DFT results

When the reaction Hf(NEtMe)4 → HfC12H32N4(H)* (in which the surface's O-H bond parts, with what it took from the surface in brackets; Hf(NEtMe)4 = tetrakis(ethylmethylamido)hafnium) at a full inhibitor layer of ethanol (bound by EtOH + OH* → C2H5O* + H2O; 5.9 per nm²), less one molecule per cell, on amorphous HfO2 with 6.7 OH per nm² (1.19 nm² cell, gas at 10 Pa) is calculated with transition-state theory on ωB97M-V//r2SCAN+rVV10 (remark: not checked against measurements; an unconfirmed saddle; crowded by its periodic images; one patch of a glass that a learned potential made; with estimated vibrations), the Arrhenius activation energy of the surface reaction starting from the adsorbed state at 250 °C is 0.75 eV, the lg(k/s⁻¹) for the reaction starting from the adsorbed state, 250 °C is 4.7 and the log10 of the site-normalised forward rate (s⁻¹) at 250 °C, reverse step neglected is -1.8.
When Co(CO)3(NO) adsorbed on a full inhibitor layer of aniline (bound by aniline → C6H6N* + ½ H2; 4.5 per nm²) on bare TiN(100) (1.78 nm² cell) is calculated with optB88-vdW//r2SCAN+rVV10 (remark: not checked against measurements), the adsorption energy of the intact molecule, negative when bound is -0.39 eV.
We ran transition-state theory on r2SCAN+rVV10 on the reaction [C8H17O3P]H* + MoCl5 → [C8H17O3P]MoCl4* + HCl at a full inhibitor layer of octylphosphonic acid (bound by OctPO3H2 + OH* → PC8H18O3* + H2O; 4.1 per nm²), less one molecule per cell, on amorphous SiO2 surface bearing 4.1 OH groups per nm² (1.45 nm² supercell, gas pressure 10 Pa) (remark: not checked against measurements; a chelated product may be lower; from a constrained structure, not a true saddle; one patch of a glass that a learned potential made; the products lie above the transition state; the reference layer relaxed to a lower form; the slab has a lower form; with estimated vibrations) and found that its common logarithm of the net per-site reaction rate in s⁻¹ at 250 °C, competition from other reactions ignored is -5.9, its common logarithm of the net per-site reaction rate in s⁻¹ at 400 °C, competition from other reactions ignored is -4.5 and its common logarithm of the net per-site reaction rate in s⁻¹ at 550 °C, competition from other reactions ignored is -3.7.
When the reaction WCl5 → WCl4* + Cl* at a full inhibitor layer of butanethiol (bound by BuSH → C4H9S* + ½ H2; 6.1 per nm²) on bare W(110) (1.48 nm² cell, gas at 10 Pa) is calculated with transition-state theory on r2SCAN+rVV10 (remark: not checked against measurements; from a constrained structure, not a true saddle; the adsorbed precursor is ionized, so this holds only at about one per cell; the inhibitors move aside, over an unknown barrier; the product can fall back, so it assumes a further step that takes 1 s; the top may be a constrained point on the way into the layer; with estimated vibrations), the common logarithm of the net per-site reaction rate in s⁻¹ at 250 °C, competition from other reactions ignored is -20.1, the common logarithm of the net per-site reaction rate in s⁻¹ at 400 °C, competition from other reactions ignored is -16.4 and the common logarithm of the net per-site reaction rate in s⁻¹ at 550 °C, competition from other reactions ignored is -15.9.